DFT results

an independent-particle absorption spectrum (r²SCAN, shifted to HSE06's gap) predicts that ABW-type CsFeSiO4 (gap: HSE06, wavelength: 589, thickness: 500) has a calculated height of the onset of absorption above the band gap of 0.04 eV, a refractive index at 589 nm of 1.70 and a birefringence at 589 nm of 0.013. As measured, TeO2 (α, P41212) has an optical gap of 3.75 eV. an optimally tuned hybrid with spin-orbit coupling gives gamma-TeO2 (P212121) a calculated band gap of 4.66 eV.